DFT results

Ba2RuH6 [#225] by PET-OMat-S (machine-learned potential) -> volume per atom 14.7 Å³/atom
CaZn2SiAs [#107] by TM -> volume per atom 18.5 Å³/atom
Li2InAlSeS3 [#1], biaxial ε∥ = +0.8%, (001) plane by PBEsol -> volume per atom 21.9 Å³/atom
InAlAsSb [#25], at p = 0.5 GPa by r2SCAN -> volume per atom 28.5 Å³/atom
Sr2YScPt4Zn2 [#21] by r²SCAN+rVV10 -> volume per atom 21.7 Å³/atom
Al4SbN3 [#4] by r2SCAN -> volume per atom 14.3 Å³/atom
Rb2Ca2H4ClF [I4/mmm] by PET-MAD-S 1.6 (machine-learned potential) -> volume per atom 20.5 Å³/atom
GaAl3P3Sb [#160] by optPBE-vdW -> volume per atom 23.1 Å³/atom